Computed values

PtRuNi2Si4 in Pm was studied in GGA-PBE, where its formation enthalpy equals -0.6 eV atom⁻¹.
Within SevenNet-l3i5 (machine-learned potential), Al3InSb2As2 in Pmm2 is found to have a formation enthalpy of -0.3 eV atom⁻¹.
Within GGA-PBEsol, Ir2Cu in Fm-3m (under an applied pressure of 20 GPa) is found to have an a of 5.500 Å, a density ρ of 17.89 g/cm3, a mean nearest-neighbour distance of 2.381 Å and a mean bond length between the Ir site and its 4 nearest neighbours of 2.381 Å.
Within GFN1-xTB (tight binding), WMo3S4Se4 in Pm (remark: doubtful: it relaxed to a cell whose proportions differ from the given one's by over 8%) is found to have a calculated band gap of 1.1 eV.